DFT results

* CuAuNiSn2 (space group P3m1): HSE06 formation energy per atom -0.17 eV atom⁻¹
* CsBH2F2 (space group P-4m2), Pmm2 order with 67% unlike pairs: HSE06 formation energy per atom -1.72 eV atom⁻¹